Simulation summary

* triclinic C32H30Cl4N4O4 (P-1): r²SCAN+rVV10 shifted to the HSE06 gap direct optical absorption onset E_onset at 1 μm⁻¹ 5.03 eV, theoretical energy difference ΔE (absorption onset minus band gap) 0.30 eV, direct optical absorption onset E_onset at 10 μm⁻¹ 5.20 eV, direct optical absorption coefficient α at λ = 589 nm 0.00 per μm, ideal PCE at 0.5 μm absorber thickness (direct transitions only) 0.0 %
* orthorhombic C7NBrF4 (Pna2_1): r²SCAN+rVV10 shifted to the HSE06 gap direct optical absorption onset E_onset at 1 μm⁻¹ 4.24 eV, theoretical energy difference ΔE (absorption onset minus band gap) 0.02 eV, direct optical absorption onset E_onset at 10 μm⁻¹ 4.32 eV, direct optical absorption coefficient α at λ = 589 nm 0.00 per μm, ideal PCE at 0.5 μm absorber thickness (direct transitions only) 0.0 %
* hexagonal MgCN2 (P6_3/mmc): r²SCAN shifted to the HSE06 gap direct optical absorption onset E_onset at 1 μm⁻¹ 5.95 eV, theoretical energy difference ΔE (absorption onset minus band gap) 0.98 eV, direct optical absorption onset E_onset at 10 μm⁻¹ 6.47 eV, direct optical absorption coefficient α at λ = 589 nm 0.00 per μm, ideal PCE at 0.5 μm absorber thickness (direct transitions only) 0.0 %
* orthorhombic Rb3At2Br (Immm): r²SCAN shifted to the HSE06 gap+SOC direct optical absorption onset E_onset at 1 μm⁻¹ 3.40 eV, theoretical energy difference ΔE (absorption onset minus band gap) 0.09 eV, direct optical absorption onset E_onset at 10 μm⁻¹ 4.77 eV, direct optical absorption coefficient α at λ = 589 nm 0.00 per μm, ideal PCE at 0.5 μm absorber thickness (direct transitions only) 1.8 %
* H2BOF3 (P21/c): r²SCAN+rVV10 shifted to the HSE06 gap direct optical absorption onset E_onset at 1 μm⁻¹ 10.81 eV, theoretical energy difference ΔE (absorption onset minus band gap) 0.41 eV, direct optical absorption onset E_onset at 10 μm⁻¹ 11.46 eV, direct optical absorption coefficient α at λ = 589 nm 0.00 per μm, ideal PCE at 0.5 μm absorber thickness (direct transitions only) 0.0 %
* monoclinic Li4PtSiO6 (C2): r²SCAN shifted to the HSE06 gap direct optical absorption onset E_onset at 1 μm⁻¹ 4.57 eV, theoretical energy difference ΔE (absorption onset minus band gap) 0.21 eV, direct optical absorption onset E_onset at 10 μm⁻¹ 4.60 eV, direct optical absorption coefficient α at λ = 589 nm 0.00 per μm, ideal PCE at 0.5 μm absorber thickness (direct transitions only) 0.0 %
* CsCuMnSe2 (Cmme): r²SCAN+rVV10 shifted to the HSE06 gap direct optical absorption onset E_onset at 1 μm⁻¹ 2.91 eV, theoretical energy difference ΔE (absorption onset minus band gap) 0.07 eV, direct optical absorption onset E_onset at 10 μm⁻¹ 3.30 eV, direct optical absorption coefficient α at λ = 589 nm 0.00 per μm, ideal PCE at 0.5 μm absorber thickness (direct transitions only) 5.5 %
* Hg3GeO2F6 (P-3m1): r²SCAN+rVV10 shifted to the HSE06 gap direct optical absorption onset E_onset at 1 μm⁻¹ 3.77 eV, theoretical energy difference ΔE (absorption onset minus band gap) 0.20 eV, direct optical absorption onset E_onset at 10 μm⁻¹ 5.67 eV, direct optical absorption coefficient α at λ = 589 nm 0.00 per μm, ideal PCE at 0.5 μm absorber thickness (direct transitions only) 0.4 %
* monoclinic MgAl2O4 (Cm): r²SCAN shifted to the HSE06 gap direct optical absorption onset E_onset at 1 μm⁻¹ 6.82 eV, theoretical energy difference ΔE (absorption onset minus band gap) 0.34 eV, direct optical absorption onset E_onset at 10 μm⁻¹ 7.58 eV, direct optical absorption coefficient α at λ = 589 nm 0.00 per μm, ideal PCE at 0.5 μm absorber thickness (direct transitions only) 0.0 %
* tetragonal MgCrSi4O10 (P4/ncc): r²SCAN+U shifted to the HSE06 gap direct optical absorption onset E_onset at 1 μm⁻¹ 4.99 eV, theoretical energy difference ΔE (absorption onset minus band gap) 0.36 eV, direct optical absorption onset E_onset at 10 μm⁻¹ 6.17 eV, direct optical absorption coefficient α at λ = 589 nm 0.00 per μm, ideal PCE at 0.5 μm absorber thickness (direct transitions only) 0.0 %
* orthorhombic KYHgS3 (Cmcm): r²SCAN+rVV10 shifted to the HSE06 gap direct optical absorption onset E_onset at 1 μm⁻¹ 2.96 eV, theoretical energy difference ΔE (absorption onset minus band gap) 0.07 eV, direct optical absorption onset E_onset at 10 μm⁻¹ 3.87 eV, direct optical absorption coefficient α at λ = 589 nm 0.00 per μm, ideal PCE at 0.5 μm absorber thickness (direct transitions only) 5.0 %
* tetragonal LiLaOSe (P4/nmm): r²SCAN shifted to the HSE06 gap direct optical absorption onset E_onset at 1 μm⁻¹ 4.05 eV, theoretical energy difference ΔE (absorption onset minus band gap) 0.35 eV, direct optical absorption onset E_onset at 10 μm⁻¹ 4.56 eV, direct optical absorption coefficient α at λ = 589 nm 0.00 per μm, ideal PCE at 0.5 μm absorber thickness (direct transitions only) 0.0 %
* monoclinic C2H10AlN (P2_1/c): r²SCAN+rVV10 shifted to the HSE06 gap direct optical absorption onset E_onset at 1 μm⁻¹ 6.59 eV, theoretical energy difference ΔE (absorption onset minus band gap) 0.25 eV, direct optical absorption onset E_onset at 10 μm⁻¹ 7.17 eV, direct optical absorption coefficient α at λ = 589 nm 0.00 per μm, ideal PCE at 0.5 μm absorber thickness (direct transitions only) 0.0 %
* orthorhombic IO2F (P2_12_12_1): r²SCAN shifted to the HSE06 gap+SOC direct optical absorption onset E_onset at 1 μm⁻¹ 4.00 eV, theoretical energy difference ΔE (absorption onset minus band gap) 0.02 eV, direct optical absorption onset E_onset at 10 μm⁻¹ 4.39 eV, direct optical absorption coefficient α at λ = 589 nm 0.00 per μm, ideal PCE at 0.5 μm absorber thickness (direct transitions only) 0.0 %
* tetragonal Ag5AlCl8 (I-4m2): r²SCAN+rVV10 shifted to the HSE06 gap direct optical absorption onset E_onset at 1 μm⁻¹ 3.28 eV, theoretical energy difference ΔE (absorption onset minus band gap) 0.09 eV, direct optical absorption onset E_onset at 10 μm⁻¹ 4.31 eV, direct optical absorption coefficient α at λ = 589 nm 0.00 per μm, ideal PCE at 0.5 μm absorber thickness (direct transitions only) 2.1 %
* orthorhombic C18H12BeN2O2S2 (Aea2): r²SCAN+rVV10 shifted to the HSE06 gap direct optical absorption onset E_onset at 1 μm⁻¹ 3.21 eV, theoretical energy difference ΔE (absorption onset minus band gap) 0.10 eV, direct optical absorption onset E_onset at 10 μm⁻¹ 3.27 eV, direct optical absorption coefficient α at λ = 589 nm 0.00 per μm, ideal PCE at 0.5 μm absorber thickness (direct transitions only) 2.7 %
* weberite-type Dy3TaO7 (C222_1): r²SCAN shifted to the HSE06 gap (remark: 4f levels left out) direct optical absorption onset E_onset at 1 μm⁻¹ 5.48 eV, theoretical energy difference ΔE (absorption onset minus band gap) 0.37 eV, direct optical absorption onset E_onset at 10 μm⁻¹ 6.03 eV, direct optical absorption coefficient α at λ = 589 nm 0.00 per μm, ideal PCE at 0.5 μm absorber thickness (direct transitions only) 0.0 %
* rhombohedral Ba3SrMg2Te2O12 (R3m): r²SCAN shifted to the HSE06 gap direct optical absorption onset E_onset at 1 μm⁻¹ 4.66 eV, theoretical energy difference ΔE (absorption onset minus band gap) 0.61 eV, direct optical absorption onset E_onset at 10 μm⁻¹ 5.83 eV, direct optical absorption coefficient α at λ = 589 nm 0.00 per μm, ideal PCE at 0.5 μm absorber thickness (direct transitions only) 0.0 %
* monoclinic C10H8Cl2N2S2Sn (C2/c): r²SCAN+rVV10 shifted to the HSE06 gap direct optical absorption onset E_onset at 1 μm⁻¹ 3.61 eV, theoretical energy difference ΔE (absorption onset minus band gap) 0.15 eV, direct optical absorption onset E_onset at 10 μm⁻¹ 3.94 eV, direct optical absorption coefficient α at λ = 589 nm 0.00 per μm, ideal PCE at 0.5 μm absorber thickness (direct transitions only) 0.9 %
* rhombohedral FrCr(SeO4)2 (R-3): r²SCAN+U shifted to the HSE06 gap direct optical absorption onset E_onset at 1 μm⁻¹ 5.01 eV, theoretical energy difference ΔE (absorption onset minus band gap) 0.22 eV, direct optical absorption onset E_onset at 10 μm⁻¹ 6.10 eV, direct optical absorption coefficient α at λ = 589 nm 0.00 per μm, ideal PCE at 0.5 μm absorber thickness (direct transitions only) 0.0 %
* triclinic K2PbP2O7 (P-1): r²SCAN shifted to the HSE06 gap direct optical absorption onset E_onset at 1 μm⁻¹ 5.75 eV, theoretical energy difference ΔE (absorption onset minus band gap) 0.02 eV, direct optical absorption onset E_onset at 10 μm⁻¹ 5.98 eV, direct optical absorption coefficient α at λ = 589 nm 0.00 per μm, ideal PCE at 0.5 μm absorber thickness (direct transitions only) 0.0 %
* triclinic C7H8BrCuNO (P-1): r²SCAN+rVV10 shifted to the HSE06 gap direct optical absorption onset E_onset at 1 μm⁻¹ 3.52 eV, theoretical energy difference ΔE (absorption onset minus band gap) 0.01 eV, direct optical absorption onset E_onset at 10 μm⁻¹ 3.55 eV, direct optical absorption coefficient α at λ = 589 nm 0.00 per μm, ideal PCE at 0.5 μm absorber thickness (direct transitions only) 0.7 %
* rhombohedral Gd4Si3S12 (R3c): r²SCAN shifted to the HSE06 gap direct optical absorption onset E_onset at 1 μm⁻¹ 3.21 eV, theoretical energy difference ΔE (absorption onset minus band gap) 0.14 eV, direct optical absorption onset E_onset at 10 μm⁻¹ 3.78 eV, direct optical absorption coefficient α at λ = 589 nm 0.00 per μm, ideal PCE at 0.5 μm absorber thickness (direct transitions only) 2.7 %
* trigonal SiH (P-3m1): r²SCAN+rVV10 shifted to the HSE06 gap direct optical absorption onset E_onset at 1 μm⁻¹ 2.92 eV, theoretical energy difference ΔE (absorption onset minus band gap) 0.18 eV, direct optical absorption onset E_onset at 10 μm⁻¹ 3.29 eV, direct optical absorption coefficient α at λ = 589 nm 0.00 per μm, ideal PCE at 0.5 μm absorber thickness (direct transitions only) 5.1 %
* C11H13Cl2N3O8 (P21): r²SCAN+rVV10 shifted to the HSE06 gap direct optical absorption onset E_onset at 1 μm⁻¹ 3.76 eV, theoretical energy difference ΔE (absorption onset minus band gap) 0.12 eV, direct optical absorption onset E_onset at 10 μm⁻¹ 4.27 eV, direct optical absorption coefficient α at λ = 589 nm 0.00 per μm, ideal PCE at 0.5 μm absorber thickness (direct transitions only) 0.3 %
* trigonal PbB2O3F2 (P31m): r²SCAN shifted to the HSE06 gap direct optical absorption onset E_onset at 1 μm⁻¹ 6.95 eV, theoretical energy difference ΔE (absorption onset minus band gap) 0.21 eV, direct optical absorption onset E_onset at 10 μm⁻¹ 7.01 eV, direct optical absorption coefficient α at λ = 589 nm 0.00 per μm, ideal PCE at 0.5 μm absorber thickness (direct transitions only) 0.0 %
* orthorhombic Ca2CdO3 (Immm): r²SCAN shifted to the HSE06 gap direct optical absorption onset E_onset at 1 μm⁻¹ 4.12 eV, theoretical energy difference ΔE (absorption onset minus band gap) 0.54 eV, direct optical absorption onset E_onset at 10 μm⁻¹ 4.71 eV, direct optical absorption coefficient α at λ = 589 nm 0.00 per μm, ideal PCE at 0.5 μm absorber thickness (direct transitions only) 0.0 %
* MnCl2·2H2O (C2/m): r²SCAN+U+rVV10 shifted to the HSE06 gap direct optical absorption onset E_onset at 1 μm⁻¹ 5.80 eV, theoretical energy difference ΔE (absorption onset minus band gap) 0.43 eV, direct optical absorption onset E_onset at 10 μm⁻¹ 5.97 eV, direct optical absorption coefficient α at λ = 589 nm 0.00 per μm, ideal PCE at 0.5 μm absorber thickness (direct transitions only) 0.0 %
* MgCrCl4 (C2/c): r²SCAN+U+rVV10 shifted to the HSE06 gap direct optical absorption onset E_onset at 1 μm⁻¹ 3.39 eV, theoretical energy difference ΔE (absorption onset minus band gap) 0.05 eV, direct optical absorption onset E_onset at 10 μm⁻¹ 3.49 eV, direct optical absorption coefficient α at λ = 589 nm 0.00 per μm, ideal PCE at 0.5 μm absorber thickness (direct transitions only) 1.2 %
* monoclinic PbGa2PaBr8 (P2/m): r²SCAN+rVV10 shifted to the HSE06 gap direct optical absorption onset E_onset at 1 μm⁻¹ 3.93 eV, theoretical energy difference ΔE (absorption onset minus band gap) 1.01 eV, direct optical absorption onset E_onset at 10 μm⁻¹ 4.46 eV, direct optical absorption coefficient α at λ = 589 nm 0.00 per μm, ideal PCE at 0.5 μm absorber thickness (direct transitions only) 0.3 %
* monoclinic KBa2PuO6 (P2_1/c): r²SCAN shifted to the HSE06 gap direct optical absorption onset E_onset at 1 μm⁻¹ 3.52 eV, theoretical energy difference ΔE (absorption onset minus band gap) 0.04 eV, direct optical absorption onset E_onset at 10 μm⁻¹ 3.62 eV, direct optical absorption coefficient α at λ = 589 nm 0.00 per μm, ideal PCE at 0.5 μm absorber thickness (direct transitions only) 1.2 %
* Ba3Lu2MoO9 (P-3m1): r²SCAN shifted to the HSE06 gap direct optical absorption onset E_onset at 1 μm⁻¹ 3.22 eV, theoretical energy difference ΔE (absorption onset minus band gap) 0.13 eV, direct optical absorption onset E_onset at 10 μm⁻¹ 3.91 eV, direct optical absorption coefficient α at λ = 589 nm 0.00 per μm, ideal PCE at 0.5 μm absorber thickness (direct transitions only) 2.7 %